At the DFT-PBEsol level, a sheet of Sn2SSe3 shows a calculated smallest direct gap of 0.868 eV. According to RPBE, Ge3Si3N8 [R-3m] (+0.5% biaxial strain in the (0001) plane) has a calculated smallest direct gap of 2.700 eV. At the DFT-HSE06 level, In4Ga4P5As3 [Cm] (+0.8% uniaxial strain along [010]) shows a calculated smallest direct gap of 1.049 eV. According to DFT-r2SCAN, YGaN2 [P3m1] has a calculated smallest direct gap of 1.471 eV.